{"compound": "Mo (110), bare", "system": "reaction [C5H14NSi]* + GaCl3 → Cl* + [C5H14NSi]GaCl2* at a full inhibitor layer of (dimethylamino)trimethylsilane (bound by SiMe3(NMe2) → SiC5H14N* + ½ H2; 2.0 per nm²), at a gas pressure of 10 Pa, in a 1.54 nm² simulation cell", "method": "transition-state theory on optB88-vdW//r²SCAN+rVV10", "remark": "not checked against measurements; an upper limit; other bonds change too; with estimated vibrations", "log10 of the net rate per site in s⁻¹ at 150 °C, ignoring competing reactions": 4.3, "log10 of the net rate per site in s⁻¹ at 250 °C, ignoring competing reactions": 4.2, "log10 of the net rate per site in s⁻¹ at 350 °C, ignoring competing reactions": 4.2}
{"compound": "orthorhombic (oIII, Pca2_1) Hf0.75Zr0.25O2 with 6.25% of its oxygen sites left vacant without charge compensation", "system": "fully relaxed, single Hf24Zr8O60 SQS", "method": "HSE06 hybrid DFT", "remark": "not checked against measurements", "computed energy gap (counting any defect levels) [eV]": 1.5}
{"compound": "a-InGaZnO4 (low density, 5.24 g/cc)", "system": "O atom (bonded to 1 In, 1 Ga and 1 Zn; 3.10 Å from the defect) at interstitial H (charge -1; as H on metal; nearest metals Ga at 1.6 Å, In at 2.0 Å, Ga at 2.9 Å, Ga at 3.1 Å and Ga at 3.1 Å)", "method": "LAK on r²SCAN geometries", "remark": "such values missed their lab check; a learned potential made the glass; usually not the lowest form at this charge", "NQCC C_Q for ¹⁷O [MHz]": 4.72}
{"compound": "amorphous oxide with a metal composition of In:Ga:Zn = 1:3:2", "system": "O atom (bonded to 1 In, 1 Ga and 2 Zn at 1.89 to 2.25 Å), defect-free, melt-quenched sample 7", "method": "r²SCAN with semicore states", "remark": "such values missed their lab check; a learned potential made the glass", "NQCC C_Q for ¹⁷O [MHz]": 1.70}
{"compound": "Si dangling bond (backed by two N and one O) with added H near the interface of SiO2 on Si3N4", "system": "0.7 angstroms inside the Si3N4 (amorphous) from interface 2", "method": "r2SCAN meta-GGA", "remark": "one site in one model; a lower structure may be missing; not checked against measurements", "energy of reaction for passivation, atoms referenced to H2 molecules, Fermi energy at midgap of a-Si3N4 (negative = exothermic) [eV]": -1.64}
{"compound": "transfer of NO from adsorbed Ni(NO) to the Ni(111) surface, leaving a Ni adatom", "method": "rev-vdW-DF2", "length of the breaking Ni-O bond in the transition state [Å]": 2.63, "modulus of the imaginary harmonic frequency of the transition structure on a rigid slab [cm^-1]": 64, "Q_ads^TS (Bader, net) [e]": -0.45, "E_ZPE(TS) − E_ZPE(IS) [eV]": -0.01}
{"compound": "amorphous Ga-Zn oxide (Ga:Zn = 2:1)", "system": "Ga atom (with a share of the trapped electrons; neighbours O at 1.88, 1.92 and 1.93 Å; nearest metal Ga at 2.57 Å; 1.58 Å from the defect) at an O vacancy (charge 0; the missing O was bonded to 3 Ga; nearest metals Ga at 1.6 Å, Ga at 1.7 Å, Ga at 2.4 Å, Ga at 2.8 Å and Zn at 3.1 Å)", "method": "r2SCAN meta-GGA", "remark": "a learned potential made the glass; includes a lasting rearrangement of the glass", "excess s-electron population in the atomic sphere over that of the same atom in the absence of the defect": 0.10}
{"compound": "Al0.75Sc0.25N with 12.5% cation-site Gd doping in the layered-hexagonal (h-BN-type) phase, layers held planar", "system": "fully relaxed, single Al30Sc12Gd6N48 SQS", "method": "r²SCAN+rVV10", "remark": "not checked against measurements", "total energy relative to the wurtzite structure [meV per formula unit]": 135.1}